Relaxed structures from a DFT study of Be on Si's site at the Si core of the 90° Shockley partial in SiC (F-43m)

They can include metastable forms and reference structures, such as a clean host or a free molecule. Learned potentials proposed many of the starting structures, and made any amorphous part.

The defect in the dipole's cell (BeC288Si287, charge +2), relaxed in r2SCAN:
576
Lattice="15.0888 -15.1411 0.0158 16.9147 15.1411 -0.0209 0 0 12.3218" pbc="T T T"
C 12.056 -10.421 0.01
Si 13.835 -9.78 0.01
C 8.446 -7.891 0.018
C 13.825 -7.886 0.008
Si 10.246 -7.26 0.006
Si 15.607 -7.251 0.007
Si 20.904 -7.237 0.006
C 15.645 -5.362 0.006
C 20.929 -5.369 0.007
Si 22.704 -4.779 0.024
Si 6.669 -4.664 0.011
Si 17.432 -4.727 0.004
C 22.758 -2.895 0.023
C 27.86 -2.919 0.006
C 17.534 -2.839 0
C 6.685 -2.714 0.003
Si 2.943 -2.184 0.009
Si 14.029 -2.209 0
C 2.738 -0.285 0.009
C 14.243 -0.321 0.001
Si 10.773 0.364 0.004
Be 5.762 0.618 0.025
C 10.943 2.23 -0.005
C 16.246 2.21 -0.003
C 27.272 2.153 0.004
C 5.8 2.345 -0.004
Si 12.747 2.848 0.002
Si 18.06 2.846 -0.006
Si 29.046 2.826 -0.008
C 12.82 4.723 0.005
C 18.142 4.739 0
C 23.544 4.68 0.028
Si 25.35 5.321 0.004
Si 9.324 5.388 -0.001
Si 14.602 5.36 0.002
Si 19.946 5.362 0.004
C 9.337 7.239 0.003
C 14.627 7.243 0.006
C 19.978 7.27 0.001
Si 11.102 7.849 0.022
Si 16.401 7.887 -0.001
Si 21.774 7.903 0.007
C 11.088 9.712 0.048
C 16.382 9.78 -0.005
C 21.782 9.831 -0.004
Si 12.836 10.353 0.005
Si 18.154 10.42 -0.008
C 18.083 12.32 -0.018
Si 23.538 2.753 0.065
Si 24.53 -2.322 0.171
C 25.063 -0.5 0.607
C 26.6 -0.496 1.314
C 13.062 -12.937 1.542
Si 14.817 -12.291 1.547
C 14.74 -10.405 1.547
C 20.014 -10.322 1.549
Si 16.502 -9.761 1.549
C 16.491 -7.878 1.546
C 21.773 -7.861 1.545
Si 12.931 -7.262 1.55
Si 18.259 -7.236 1.547
C 18.292 -5.358 1.544
Si 9.392 -4.711 1.537
Si 14.774 -4.733 1.547
Si 20.068 -4.742 1.547
C 20.149 -2.861 1.54
C 3.91 -2.765 1.547
C 9.463 -2.805 1.517
C 14.873 -2.839 1.547
Si 11.327 -2.199 1.539
Si 16.69 -2.204 1.539
C 22.167 -0.379 1.488
C 11.579 -0.308 1.533
C 16.907 -0.317 1.524
Si 13.405 0.323 1.533
Si 18.743 0.314 1.497
Si 30.194 0.313 1.501
Si 8.175 0.478 1.511
C 13.588 2.205 1.536
C 18.939 2.202 1.526
C 3.257 2.261 1.539
C 8.334 2.301 1.53
Si 15.388 2.845 1.535
Si 20.782 2.805 1.532
Si 10.129 2.886 1.544
Si 4.964 2.963 1.525
C 10.181 4.746 1.54
C 15.472 4.731 1.54
C 20.837 4.711 1.541
C 26.243 4.658 1.539
Si 6.68 5.433 1.524
Si 11.96 5.357 1.547
Si 17.262 5.37 1.539
C 17.293 7.264 1.539
C 22.67 7.253 1.549
Si 13.743 7.864 1.547
Si 19.081 7.901 1.539
C 13.723 9.744 1.547
C 19.073 9.808 1.533
Si 15.476 10.395 1.534
Si 20.863 10.456 1.534
C 15.397 12.283 1.519
Si 17.14 12.933 1.517
C 16.932 14.826 1.5
Si 11.131 -9.815 1.552
C 11.133 -7.898 1.551
Si 23.546 -7.284 1.554
Si 7.549 -7.244 1.56
C 12.969 -5.36 1.55
C 23.547 -5.44 1.56
C 7.57 -5.306 1.554
Si 25.299 -4.836 1.626
Si 21.926 -2.267 1.553
Si 26.976 -2.331 1.553
Si 5.731 -2.097 1.553
C 5.631 -0.204 1.595
Si 3.545 0.408 1.552
Si 26.268 2.72 1.55
Si 22.649 5.325 1.566
C 11.978 7.224 1.557
C 25.272 -2.994 1.715
C 24.38 2.105 1.656
Si 23.919 0.231 1.868
C 8.99 -0.301 2.983
C 29.3 -0.338 3.002
Si 21.332 0.27 3.017
Si 27.411 0.261 2.958
C 15.718 -12.922 3.086
Si 17.455 -12.267 3.098
C 12.052 -10.429 3.089
C 17.39 -10.389 3.091
Si 13.832 -9.784 3.087
Si 19.136 -9.728 3.092
C 8.445 -7.895 3.098
C 13.825 -7.89 3.087
C 19.126 -7.865 3.091
Si 10.242 -7.255 3.094
Si 15.607 -7.253 3.087
Si 20.89 -7.254 3.087
C 15.646 -5.364 3.085
C 20.905 -5.403 3.087
C 10.271 -5.334 3.092
Si 22.673 -4.838 3.093
Si 6.665 -4.658 3.099
Si 12.088 -4.721 3.093
Si 17.432 -4.728 3.084
C 22.68 -3.014 3.088
C 27.864 -2.904 3.099
C 12.167 -2.816 3.101
C 17.531 -2.842 3.08
C 6.676 -2.692 3.103
Si 2.911 -2.19 3.074
Si 8.592 -2.159 3.062
Si 14.014 -2.203 3.089
Si 19.323 -2.218 3.077
C 2.685 -0.293 3.055
C 14.217 -0.314 3.087
C 19.531 -0.331 3.055
Si 0.849 0.335 3.053
Si 10.776 0.346 3.079
Si 16.058 0.324 3.072
C 10.966 2.222 3.071
C 16.248 2.209 3.072
C 21.646 2.157 3.094
C 27.247 2.158 3.062
C 5.783 2.391 3.093
Si 12.752 2.848 3.078
Si 18.063 2.841 3.069
Si 29.035 2.814 3.058
Si 7.525 2.998 3.078
C 12.824 4.725 3.085
C 18.143 4.735 3.076
C 23.54 4.677 3.127
C 7.558 4.832 3.065
Si 25.35 5.316 3.086
Si 9.329 5.401 3.081
Si 14.603 5.36 3.081
Si 19.946 5.356 3.08
C 14.626 7.241 3.084
C 9.337 7.251 3.083
C 19.976 7.265 3.079
Si 11.107 7.846 3.103
Si 16.398 7.884 3.079
Si 21.773 7.899 3.084
C 11.098 9.697 3.128
C 16.376 9.774 3.074
C 21.777 9.828 3.076
Si 12.836 10.357 3.093
Si 18.144 10.412 3.07
C 18.063 12.306 3.056
Si 14.482 12.915 3.051
Si 23.527 2.753 3.184
Si 24.363 -2.345 3.267
Si 6.001 0.558 3.266
C 23.845 -0.512 3.731
C 22.301 -0.498 4.402
Si 8.081 0.539 4.352
C 26.745 -0.383 4.544
C 13.042 -12.943 4.619
Si 14.804 -12.299 4.625
C 14.733 -10.41 4.628
C 20.014 -10.338 4.644
Si 11.15 -9.794 4.632
Si 16.495 -9.764 4.629
C 11.144 -7.887 4.63
C 16.487 -7.881 4.628
C 21.772 -7.86 4.63
Si 7.545 -7.25 4.638
Si 12.937 -7.257 4.627
Si 23.546 -7.274 4.64
Si 18.254 -7.238 4.628
C 12.976 -5.359 4.626
C 18.287 -5.364 4.627
C 23.549 -5.423 4.645
C 7.557 -5.318 4.637
Si 20.062 -4.755 4.626
Si 9.371 -4.69 4.637
Si 14.777 -4.731 4.624
C 20.136 -2.884 4.621
C 3.825 -2.834 4.619
C 9.406 -2.755 4.646
C 14.878 -2.84 4.622
Si 21.91 -2.324 4.611
Si 26.972 -2.274 4.63
Si 5.589 -2.16 4.624
Si 16.69 -2.202 4.619
C 16.898 -0.315 4.611
Si 3.421 0.346 4.639
Si 13.387 0.337 4.639
Si 18.718 0.318 4.598
Si 30.166 0.308 4.561
C 3.24 2.237 4.627
C 13.601 2.215 4.619
C 18.925 2.206 4.614
C 8.418 2.346 4.585
Si 15.396 2.845 4.615
Si 20.761 2.818 4.619
Si 26.339 2.8 4.636
Si 4.947 2.944 4.633
Si 10.174 2.914 4.613
C 15.475 4.731 4.62
C 20.828 4.718 4.625
C 26.279 4.703 4.621
C 10.204 4.772 4.615
Si 22.641 5.333 4.648
Si 6.681 5.431 4.611
Si 11.975 5.374 4.629
Si 17.262 5.364 4.618
C 11.986 7.236 4.639
C 17.286 7.254 4.619
C 22.663 7.252 4.63
Si 13.749 7.868 4.627
Si 19.069 7.883 4.619
C 13.726 9.741 4.626
C 19.046 9.779 4.612
Si 15.474 10.396 4.613
Si 20.824 10.413 4.612
C 15.39 12.287 4.597
Si 17.131 12.93 4.594
C 16.917 14.825 4.567
Si 25.308 -4.824 4.683
C 25.288 -2.973 4.739
Si 11.287 -2.171 4.654
C 5.159 -0.291 4.68
C 11.509 -0.278 4.68
C 24.555 2.139 4.741
Si 24.993 0.257 4.953
C 7.793 -0.286 6.011
Si 21.504 0.262 6.045
Si 8.323 -2.151 6.115
C 19.617 -0.333 6.098
C 29.382 -0.341 6.122
Si 16.062 0.325 6.149
Si 27.578 0.26 6.079
C 21.678 2.158 6.136
C 5.859 2.265 6.144
Si 7.566 2.965 6.121
C 7.564 4.81 6.141
C 18.045 12.296 6.143
Si 14.488 12.906 6.141
C 15.704 -12.926 6.169
Si 17.441 -12.27 6.168
C 12.055 -10.425 6.171
C 17.387 -10.388 6.171
Si 13.833 -9.782 6.17
Si 19.133 -9.721 6.17
C 8.445 -7.894 6.178
C 13.826 -7.889 6.167
C 19.133 -7.854 6.171
Si 10.243 -7.257 6.169
Si 15.606 -7.251 6.167
Si 20.902 -7.238 6.17
C 15.647 -5.362 6.165
C 20.929 -5.37 6.171
C 10.277 -5.338 6.162
Si 22.705 -4.779 6.184
Si 6.608 -4.715 6.171
Si 12.094 -4.728 6.164
Si 17.433 -4.724 6.164
C 22.759 -2.896 6.184
C 27.861 -2.917 6.167
C 6.535 -2.815 6.166
C 12.187 -2.83 6.162
C 17.536 -2.837 6.158
Si 2.885 -2.207 6.165
Si 14.026 -2.204 6.161
Si 19.335 -2.214 6.151
C 2.615 -0.313 6.175
C 14.244 -0.316 6.16
Si 0.808 0.326 6.156
Si 6.028 0.371 6.155
C 16.249 2.211 6.157
C 27.27 2.152 6.165
C 11.043 2.337 6.162
Si 18.06 2.843 6.154
Si 23.538 2.752 6.225
Si 29.044 2.822 6.153
Si 12.802 2.895 6.162
C 18.139 4.733 6.16
C 23.543 4.677 6.189
C 12.851 4.759 6.168
Si 25.349 5.318 6.165
Si 9.335 5.401 6.152
Si 14.619 5.376 6.163
Si 19.94 5.351 6.164
C 9.338 7.249 6.161
C 14.633 7.253 6.167
C 19.964 7.25 6.162
Si 11.106 7.857 6.181
Si 16.4 7.886 6.16
Si 21.755 7.877 6.167
C 11.089 9.717 6.208
C 16.371 9.773 6.156
C 21.738 9.783 6.156
Si 12.837 10.356 6.166
Si 18.135 10.404 6.152
Si 24.532 -2.323 6.331
Si 10.863 0.496 6.297
C 25.065 -0.5 6.768
Si 8.752 0.534 7.357
C 26.602 -0.496 7.476
C 9.407 -2.724 7.636
C 22.167 -0.379 7.647
C 8.427 2.343 7.641
C 13.056 -12.94 7.708
Si 14.809 -12.293 7.71
C 14.736 -10.407 7.71
C 20.023 -10.357 7.698
Si 11.131 -9.817 7.712
Si 16.496 -9.76 7.708
C 11.135 -7.902 7.707
C 16.489 -7.877 7.707
C 21.773 -7.873 7.708
Si 12.933 -7.266 7.707
Si 23.545 -7.285 7.715
Si 7.548 -7.248 7.719
Si 18.256 -7.233 7.707
C 12.974 -5.365 7.703
C 18.291 -5.356 7.705
C 23.546 -5.441 7.722
C 7.559 -5.312 7.706
Si 9.373 -4.678 7.678
Si 14.777 -4.733 7.704
Si 20.067 -4.741 7.709
C 20.149 -2.86 7.7
C 3.838 -2.821 7.713
C 14.881 -2.84 7.7
Si 21.927 -2.268 7.714
Si 26.977 -2.331 7.715
Si 5.618 -2.184 7.72
Si 11.33 -2.175 7.689
Si 16.695 -2.201 7.696
C 5.312 -0.284 7.72
C 16.916 -0.315 7.68
Si 13.464 0.326 7.722
Si 18.747 0.315 7.656
Si 30.186 0.31 7.674
Si 3.44 0.357 7.692
C 3.255 2.238 7.688
C 13.614 2.214 7.706
C 18.941 2.202 7.688
Si 26.268 2.719 7.712
Si 15.403 2.849 7.702
Si 20.782 2.804 7.693
Si 4.968 2.926 7.655
Si 10.18 2.962 7.684
C 15.479 4.734 7.704
C 20.837 4.709 7.703
C 26.242 4.657 7.7
C 10.207 4.801 7.703
Si 22.648 5.321 7.728
Si 6.687 5.418 7.68
Si 11.981 5.386 7.706
Si 17.264 5.367 7.702
C 11.987 7.244 7.719
C 22.667 7.247 7.71
C 17.288 7.258 7.701
Si 13.749 7.874 7.708
Si 19.07 7.886 7.7
C 13.723 9.75 7.71
C 19.049 9.785 7.695
Si 15.474 10.395 7.697
Si 20.828 10.417 7.694
C 15.391 12.282 7.686
Si 17.13 12.929 7.685
C 16.915 14.822 7.683
Si 25.298 -4.836 7.787
C 11.688 -0.31 7.752
C 24.379 2.105 7.817
C 25.272 -2.994 7.877
Si 23.919 0.231 8.028
C 8.86 -0.246 9.123
Si 27.41 0.261 9.124
C 15.721 -12.922 9.248
Si 17.456 -12.264 9.245
C 17.39 -10.389 9.246
Si 13.831 -9.785 9.249
Si 19.137 -9.734 9.241
C 13.825 -7.891 9.247
C 19.127 -7.87 9.243
Si 10.242 -7.253 9.242
Si 15.606 -7.252 9.247
Si 20.892 -7.259 9.247
C 15.647 -5.364 9.245
C 20.904 -5.406 9.249
C 10.273 -5.328 9.226
Si 6.663 -4.666 9.249
Si 12.095 -4.729 9.24
Si 17.431 -4.726 9.244
C 12.185 -2.832 9.236
C 17.531 -2.84 9.24
C 6.665 -2.703 9.241
Si 14.033 -2.204 9.241
Si 19.324 -2.216 9.238
Si 8.562 -2.145 9.205
C 19.533 -0.329 9.216
C 29.296 -0.339 9.173
Si 0.842 0.334 9.237
Si 16.089 0.323 9.24
Si 21.333 0.271 9.178
Si 10.825 0.369 9.243
Si 5.817 0.531 9.237
C 10.967 2.241 9.231
C 16.257 2.21 9.241
C 27.246 2.158 9.225
C 5.823 2.333 9.217
Si 18.068 2.842 9.235
Si 29.033 2.814 9.221
Si 12.765 2.856 9.239
Si 7.569 2.953 9.178
C 12.827 4.731 9.246
C 18.145 4.736 9.24
C 7.563 4.797 9.219
Si 25.35 5.317 9.247
Si 9.329 5.404 9.238
Si 14.607 5.363 9.243
Si 19.948 5.357 9.243
C 14.628 7.244 9.246
C 9.334 7.251 9.248
C 19.976 7.264 9.24
Si 16.399 7.884 9.242
Si 21.773 7.897 9.246
C 16.376 9.774 9.238
C 21.774 9.825 9.234
Si 18.143 10.41 9.235
C 18.062 12.306 9.228
Si 14.481 12.915 9.217
C 12.051 -10.429 9.25
C 8.445 -7.894 9.257
Si 22.673 -4.84 9.255
C 22.679 -3.016 9.25
C 27.863 -2.904 9.264
Si 2.91 -2.197 9.256
C 2.683 -0.296 9.258
C 14.278 -0.317 9.258
C 21.647 2.158 9.257
Si 23.527 2.753 9.347
C 23.541 4.678 9.29
Si 11.107 7.847 9.264
C 11.097 9.698 9.292
Si 12.836 10.357 9.256
Si 24.362 -2.346 9.429
C 23.844 -0.513 9.892
C 22.3 -0.499 10.564
C 26.741 -0.384 10.707
Si 30.168 0.31 10.732
Si 8.313 0.529 10.69
C 16.925 14.828 10.747
C 13.046 -12.941 10.782
Si 14.81 -12.295 10.786
C 14.735 -10.408 10.79
C 20.02 -10.333 10.777
Si 11.149 -9.792 10.791
Si 16.498 -9.763 10.788
C 11.143 -7.885 10.785
C 16.487 -7.88 10.788
C 21.776 -7.868 10.788
Si 12.937 -7.258 10.787
Si 23.546 -7.276 10.804
Si 7.55 -7.245 10.799
Si 18.255 -7.24 10.785
C 12.976 -5.362 10.782
C 18.286 -5.365 10.785
C 23.549 -5.425 10.808
C 7.572 -5.308 10.789
Si 20.061 -4.755 10.786
Si 25.307 -4.825 10.846
Si 9.391 -4.705 10.774
Si 14.778 -4.733 10.785
C 20.135 -2.884 10.782
C 3.892 -2.788 10.79
C 9.458 -2.788 10.754
C 14.882 -2.843 10.783
Si 21.909 -2.324 10.772
Si 26.969 -2.274 10.793
Si 11.328 -2.204 10.777
Si 16.695 -2.202 10.781
Si 5.694 -2.128 10.795
C 11.567 -0.309 10.793
C 16.914 -0.316 10.782
C 5.485 -0.243 10.81
Si 13.423 0.325 10.785
Si 18.726 0.319 10.764
Si 3.497 0.397 10.786
C 13.589 2.207 10.783
C 18.929 2.208 10.778
C 3.262 2.258 10.768
C 8.363 2.326 10.752
Si 15.393 2.845 10.78
Si 20.763 2.821 10.782
Si 26.339 2.8 10.798
Si 10.152 2.906 10.771
Si 4.973 2.956 10.801
C 15.473 4.731 10.783
C 20.831 4.723 10.788
C 26.279 4.704 10.783
C 10.188 4.758 10.778
Si 22.643 5.337 10.811
Si 6.688 5.421 10.767
Si 11.966 5.363 10.788
Si 17.264 5.368 10.781
C 11.981 7.227 10.801
C 17.293 7.262 10.781
C 22.668 7.26 10.791
Si 13.746 7.864 10.788
Si 19.079 7.896 10.781
C 13.727 9.739 10.789
C 19.068 9.8 10.775
Si 15.476 10.397 10.777
Si 20.855 10.442 10.776
C 15.395 12.289 10.763
Si 17.139 12.935 10.764
C 25.286 -2.974 10.901
C 24.555 2.139 10.902
Si 24.991 0.257 11.115
Si 21.505 0.262 12.209
Si 27.575 0.26 12.24
C 15.724 -12.918 12.326
Si 17.46 -12.261 12.331
C 17.395 -10.383 12.328
Si 19.142 -9.717 12.327
C 19.135 -7.852 12.325
C 10.282 -5.348 12.318
Si 12.097 -4.734 12.324
C 12.193 -2.836 12.32
Si 8.567 -2.177 12.298
Si 19.334 -2.215 12.314
C 8.811 -0.267 12.262
C 19.619 -0.333 12.264
C 29.377 -0.341 12.284
Si 0.853 0.34 12.312
Si 16.062 0.322 12.314
C 21.679 2.159 12.298
Si 7.498 2.956 12.309
C 7.561 4.803 12.308
Si 14.487 12.906 12.302
